Computed values

cubic Li4V4Os4SnPb3 (P-43m) by M08-SO => calculated band gap 3.08 eV
trigonal Ti5Ni7 (P-3m1) by r2SCAN => calculated band gap 0.00 eV
cubic cesium hexabromotungstate(IV) (Fm-3m) by rVV10 => calculated band gap 0.00 eV
Ti6PtGe2 (P-62m) by GAM => calculated band gap 0.00 eV
trigonal SrHfB2C2(11-20) surface (P-3m1), 5.9 Å thick by PBEsol => calculated band gap 0.00 eV
In2Al3As5 (Cm), (010) surface, 6.2 Å film by HSE06 => calculated band gap 0.99 eV
orthorhombic Nb3AsP2(010) surface (Fdd2), 7.1 Å thick by r2SCAN (remark: doubtful: the gap is so narrow that the bands may be crossed or inverted) => calculated band gap 0.04 eV
cubic Rb2OsF6(111) surface (Fm-3m), 14.9 Å thick by PBEsol => calculated band gap 0.00 eV
tetragonal PbSnSe2(100) surface (P4/nmm), 6.5 Å thick by HSE06 => calculated band gap 0.63 eV
rhombohedral Zr3VTe8 (R-3m), ultrathin sheet, 1-layer-thick film by HSE06+D3(BJ) => calculated band gap 0.00 eV
cubic LaYRuCu(110) surface (F-43m), 9.8 Å thick by PBEsol => calculated band gap 0.00 eV
L12 CrNi3 (Pm-3m) by HSE06 => calculated band gap 0.00 eV
tetragonal MgLa2Y (I-4m2) by HISS => calculated band gap 0.00 eV
tetragonal ordered In0.2Ga0.8P(100) surface (I-4m2), 3.9 Å thick by PBEsol => calculated band gap 1.59 eV
monoclinic SrCaAuZn3 (Cm) by vdW-DF3-opt1 => calculated band gap 0.00 eV
tetragonal Mg4YPt2(001) surface (P42/mnm), 8.9 Å thick by vdW-DF => calculated band gap 0.00 eV